First-principles data

compound	theory	remark	barrier to interstitial diffusion of N along [-111] [eV]	barrier to interstitial diffusion of N along [1-45] [eV]
diffusion of nitrogen along a Σ7 (321)[-111] symmetrical tilt grain boundary in face-centered cubic iridium	r2SCAN	this method missed its lab check	1.05	1.26